DFT results

formula; symmetry; system; method; remark; density of states N(E) averaged over approximately E_F ± 0.4 eV [states/eV per atom]
orthorhombic ditantalum silicide; Ibam; -1% biaxial strain in the (100) plane; r²SCAN; -; 0.523
hexagonal Ti2Ga; P6_3/mmc; neutral Ti vacancy defect (14-fold site), cell size N_atoms = 36; DFT-LDA; -; 1.036
tetragonal AgHf2Sb3; P-4m2; neutral Ag-on-Hf antisite, cell size N_atoms = 24; GGA-PBEsol; doubtful: the average over energy may be far from the value at the Fermi level itself, and can even change the other way; 0.495
CaBe2Ge2; P4/nmm; neutral Ge-on-Be antisite (5-fold site), 30-atom cell; DFT-LDA; -; 0.163
AuInO2; R-3m; -; GGA-PBEsol; -; 0.175
Ga4AsBi3; Amm2; -; GGA-PBE; -; 0.158
rhombohedral Ag3Au2CuSn6; R-3; -; LAK; -; 0.345
cubic CoNi3Si8; Pm-3m; -; GGA-PBEsol; -; 0.190